First-principles data

DFT-LDA run on Zr2PtGe (P21/m), (010) surface plane, film thickness 7.8 Å finished: DOS within ~0.2 eV of E_F = 0.739 states/eV per atom
HSE run on Ca2ScBiO6 (P21/c) finished: mean atomic volume = 12.8 Å3/atom
r²SCAN run on Cs2KMoCl6 (Fm-3m) finished: net magnetization = 0.30 μB/atom
r2SCAN+rVV10 run on Ti2NbCN2 (I4/mmm), neutral titanium monovacancy, 30-atom supercell finished: DOS within ~0.4 eV of E_F = 0.302 states/eV per atom
r²SCAN run on Ga8P3As5 (P2), neutral phosphorus monovacancy (site 2 of 2), 32-atom supercell finished: average outward movement of the atoms coordinating the defect site = -0.257 angstrom, maximum atomic displacement in the host lattice = 0.383 angstrom
r2SCAN+SOC run on La4CuZn (P4/mmm) finished: DOS within ~0.4 eV of E_F = 1.211 states/eV per atom
r2SCAN+rVV10 run on In4P2AsSb (P3m1), neutral In vacancy (next to 3 P and 1 Sb), 32-atom cell, from the pure elements (remark: doubtful) finished: energy of formation = 3.39 eV
r2SCAN+D4 run on Cd3SSeTe (Cc) finished: electron effective mass = 0.11 m_0
r²SCAN run on Mg6NiO8 (Fm-3m), neutral nickel on the magnesium site, 30-atom supercell finished: computed largest E_g near the Fermi energy = 1.173 eV, computed energy gap between occupied and unoccupied states = 0.937 eV
DFT-LDA run on ZrV2Ga4 (I4/mmm), (101) surface plane, film thickness 4.0 Å finished: work function φ = 4.84 eV
GGA-PBEsol run on Hf6IrPt (Pm-3) finished: mean atomic volume = 18.7 Å3/atom
GGA-PBEsol run on Sc3Zn4SnSi (P-6) finished: longitudinal sound velocity v_l (polycrystalline) = 5.565 km/s, isotropic aggregate V_S = 3.313 km/s, Debye temperature from elastic constants = 422.7 K